Calculated properties

HSE06 predicts that F on the O site complexed with Hf on the Al site in corundum (Al₂O₃) (charge +1, spin 1/2, about C1 symmetry, nucleus: Al with 5 O at 1.77 to 2.03 Å, 2.8 Å from the atom with the most spin) (remark: the sign means little, as η is near 1) has a quadrupole coupling eQVzz/h of ²⁷Al of 5.90 MHz and a field-gradient asymmetry η of 0.91.

r2SCAN on HSE06 geometries predicts that Ga on Al's site next to Zr on Al's site in wurtzite AlN (space group P63mc) (charge 0, spin 1/2, about Cs symmetry, nucleus: Al with 4 N at 1.87 to 1.92 Å, 3.0 Å from the atom with the most spin) has a quadrupole coupling eQVzz/h of ²⁷Al of -2.57 MHz and a net spin on the atom (in its Voronoi cell) of 0.013 electrons.